Simulation summary

When Sc5ZrP6 (C2/m) is calculated with r²SCAN (remark: doubtful), the density of electronic states g(E) within roughly 0.4 eV on either side of the Fermi level is 0.197 states/eV per atom.
We ran r²SCAN on Pd-site Ni in PdCa3Ba (No. 221) (on 1 of 8 sublattice sites) and found that its density of electronic states g(E) within roughly 0.4 eV on either side of the Fermi level is 0.848 states/eV per atom.
We ran r²SCAN on Al at a substitutional site in α-Sn (12.5% Al-doped) and found that its density of electronic states g(E) within roughly 0.4 eV on either side of the Fermi level is 0.372 states/eV per atom.
We ran r2SCAN+SOC on Ga substituting for In (12-fold site) in Sc3Rh2In4 (P-6) (1 in 12) and found that its density of electronic states g(E) within roughly 0.4 eV on either side of the Fermi level is 0.506 states/eV per atom.
When Hf7TiC2N2 (Pmm2) is calculated with r²SCAN, the density of electronic states g(E) within roughly 0.4 eV on either side of the Fermi level is 0.451 states/eV per atom.
When C15 V2Ta (No. 227) is calculated with BEEF-vdW, the density of electronic states g(E) within roughly 0.4 eV on either side of the Fermi level is 1.395 states/eV per atom.
When Sn8Au2PdAg3 (No. 6) is calculated with r²SCAN, the density of electronic states g(E) within roughly 0.4 eV on either side of the Fermi level is 0.375 states/eV per atom and the energy of mixing ΔE_mix (reference states: Pd2AuSn4 and Ag2AuSn4, both in space group R-3m) is 7.098 meV per atom.
When Ti2Sr2Sb2OF2 (No. 139) is calculated with rev-vdW-DF2, the density of electronic states g(E) within roughly 0.4 eV on either side of the Fermi level is 0.355 states/eV per atom.
When Ag2Pd9Pt (No. 123) is calculated with HSE12, the density of electronic states g(E) within roughly 0.4 eV on either side of the Fermi level is 0.781 states/eV per atom.
We ran PBEsol+SOC on Ru3Sr2O8 (No. 12) and found that its density of electronic states g(E) within roughly 0.4 eV on either side of the Fermi level is 0.760 states/eV per atom, its maximum spin magnetic moment on a single atom is 0.999 Bohr magnetons and its highest atom-resolved orbital moment mL in absolute value is 0.041 Bohr magnetons.
We ran optPBE-vdW on Li5AgCu (Imm2) and found that its density of electronic states g(E) within roughly 0.4 eV on either side of the Fermi level is 0.364 states/eV per atom.
We ran r2SCAN+rVV10 on ReW3Se8 (No. 44) and found that its density of electronic states g(E) within roughly 0.4 eV on either side of the Fermi level is 0.203 states/eV per atom.